First-principles data

Within PBEsol, In2AlNAs2 [I-4m2, No. 119] is found to have a lowest optical phonon frequency at Γ (imaginary shown as negative) of 59.86 1/cm.